1. AlN, vacancy–hydrogen defect pair (Vac_Al–H_i), ground-state configuration in each charge state: HSE06 (remark: not checked against measurements) (1-/2-) double acceptor level above the valence band 2.30 eV, pressure derivative of the (-1/-2) level position above the valence-band maximum 9 meV/GPa, ∂(E_CBM − ε(-1/-2))/∂P 35 meV/GPa
2. cubic perovskite O3SrTi, arsenic interstitial (As_i): r2SCAN with HSE06 band edges (remark: a lower state may be missing; the host's gap is unsure) (3+/1-) transition level above the valence band 2.98 eV, (3+/1-) transition level below the conduction band 0.35 eV
3. HfO2 [Pca21], substitutional lutetium impurity at the hafnium site (Lu_Hf), total spin moment of 2 μB in the +1 charge state and 1 μB in the 0 charge state: DD-r2SCAN (remark: the same atoms are lower as another defect; the host itself traps this carrier about as well) (1+/0) donor level above the valence band 0.84 eV, (1+/0) donor level below the conduction band 6.03 eV
4. a vacancy on an inner site of S in free-standing monolayer TiS3: dielectric-dependent range-separated hybrid r2SCAN (remark: a charge is only barely stable; such values missed their lab check) (2+/1+) double donor level above the valence band 0.02 eV, (2+/1+) double donor level below the conduction band 1.49 eV, position of the +2/+1 defect transition level relative to E_vac -6.01 eV
5. 2H-S2W, tantalum interstitial (Ta_i): HSE06 (remark: a lower state may be missing; spin-orbit coupling matters here, and is left out; less sure for a partly filled d or f shell; this method missed its lab check) (2+/0) transition level above the valence band 1.21 eV, (2+/0) transition level below the conduction band 0.38 eV
6. substitutional N on the Si site in freestanding WSi2N4 monolayer: dielectric-dependent range-separated hybrid r2SCAN (remark: such values missed their lab check) (0/1-) acceptor level above the valence band 1.23 eV, (0/1-) acceptor level below the conduction band 2.03 eV, position of the 0/-1 defect transition level relative to E_vac -4.56 eV
7. beta-Si3N4 [P63/m], Cr on Si's site, net spin 1 μB at charge +1 and 2 μB at charge 0: HISS (remark: this method missed its lab check) (1+/0) donor level above the valence band 0.51 eV, (1+/0) donor level below the conduction band 6.12 eV
8. HfZrO4 [Cmmm], interstitial B: DD-RSH-CAM (remark: a lower state may be missing; this method missed its lab check) (3+/3-) transition level above the valence band 5.46 eV, (3+/3-) transition level below the conduction band 1.00 eV
9. Se-site H in free-standing 1T-ZrSe2 single layer: rev-vdW-DF2 (remark: a shallow level, mostly set by the cell's size; depends on the cell's size; such values missed their lab check) (1+/0) donor level above the valence band 0.31 eV, (1+/0) donor level below the conduction band 0.15 eV, position of the +1/0 defect transition level relative to E_vac -5.45 eV
10. 4H-CSi, substitutional silver impurity at the carbon site (Ag_C), substitutional site 2b, coordination number 4 with Si ligands, mean bond length at the site 1.88 Å: HSE06 (remark: less sure for a partly filled d or f shell; the host's gap may be too narrow) (3+/2+) triple donor level above the valence band 1.10 eV, (3+/2+) triple donor level below the conduction band 2.04 eV
11. AlAs, substitutional tellurium impurity at the arsenic site (Te_As): HSE06 + a hydrogenic model with r2SCAN's band mass (remark: this method missed its lab check) (1+/0) donor level above the valence band 2.05 eV, (1+/0) donor level below the conduction band 0.04 eV
12. OH_S defect in free-standing single-layer 2H-MoS2: rev-vdW-DF2 (remark: such values missed their lab check) (1+/0) donor level above the valence band 1.22 eV, (1+/0) donor level below the conduction band 0.50 eV, position of the +1/0 defect transition level relative to E_vac -4.94 eV, (0/1-) acceptor level above the valence band 1.97 eV, (0/1-) acceptor level below the conduction band -0.24 eV, position of the 0/-1 defect transition level relative to E_vac -4.19 eV